Simulation summary

crystal  system  method  remark  C_Q (e²qQ/h) of ⁶⁷Zn [MHz]
amorphous Ga-Zn oxide (Ga:Zn = 1:5)  Zn atom (bonded to 4 O; 2.92 Å from the defect) at an O vacancy holding one H (charge -1; as H on metal; the missing O was bonded to 2 Ga and 1 Zn; nearest metals Ga at 1.6 Å, Zn at 2.0 Å, Ga at 2.9 Å, Zn at 3.0 Å and Zn at 3.3 Å)  LAK on r2SCAN geometries  such values missed their lab check; a learned potential made the glass; metals trap two of the electrons, and in HSE06 such forms are almost never as stable as charge +1  48.0